DFT results

Q: What does r²SCAN give for InIr₂Mg₂ in #127?
A: The mean interband ε2 from 800 to 2500 nm is 9.5.

Q: What does r²SCAN give for Bi₂CuS₅Sb in #36?
A: The gap slope with pressure is -50.6 meV/GPa, the calculated gap slope with log volume is 1.51 eV, the calculated least direct gap slope with log volume is 1.51 eV and the hydrostatic bulk modulus is 29.8 GPa.

Task: estimate the r²SCAN result for AuCu₆Zn₁₂ in #148.
Answer: mean Bader basin volume (Cu) 13.0 Å³, mean Bader basin volume (Au) 20.1 Å³ and mean Bader basin volume (Zn) 12.7 Å³

Q: What does r2SCAN+rVV10 give for Na2Cu2UTe4 in C2/m?
A: The calculated band gap with spin-orbit coupling is 0.00 eV.

Q: What does r²SCAN give for MnPt₅Ti₄ in #47?
A: The nearest neighbours (Ti–Pt) is 2.75 Å and the nearest neighbours (Mn–Pt) is 2.76 Å.

Task: estimate the r2SCAN+rVV10 result for CSe₂Ta₂ in #164.
Answer: mean Bader charge (Ta) 1.79 e, mean Bader charge (C) -2.04 e and mean Bader charge (Se) -0.77 e

Q: What does r2SCAN shifted to the HSE06 gap give for CaReO3 in Imm2?
A: The refractive index at 589 nm (along a) is 2.97, the refractive index at 589 nm (along b) is 2.16 and the refractive index at 589 nm (along c) is 2.08.

Task: estimate the r²SCAN result for B₂₀InNi₂₁ in #221.
Answer: permittivity at 633 nm (ε1) -0.23 and permittivity at 633 nm (ε2) 14